First-principles data

Cr(Mo) (15-fold site) in Mo-Ni compound Mo4Ni3 in Cmmm (substitution level 1/16) was studied in PBEsol, where its electron spin polarization in an energy window around EF equals -0.21 %, its total magnetization of the cell equals 1.919 Bohr magnetons and its maximum spin magnetic moment on a single atom equals 1.737 Bohr magnetons.
Within PBEsol, the (110) surface of Hf3ZrFe4 in P4/mmm (8.8 Å film) is found to have an electron spin polarization in an energy window around EF of -47.11 % and a maximum spin magnetic moment on a single atom of 1.039 Bohr magnetons.
Within r²SCAN+rVV10, a (110) slab of Mn-Ni-Zn compound MnNi2Zn in Fm-3m (6.0 Å thick film) (remark: doubtful) is found to have an electron spin polarization in an energy window around EF of -35.80 %.
Within r²SCAN+rVV10, titanium zirconium molybdenum selenide (Ti2ZrMoSe8) in C2/m (remark: doubtful: differences from other cells or methods may come from unequal k-meshes, smearings or other settings) is found to have an electron spin polarization in an energy window around EF of 49.04 %.